SevenNet-l3i5 (machine-learned potential) run on Cs5H4F [R-3m] finished: formation energy = -0.7 eV atom⁻¹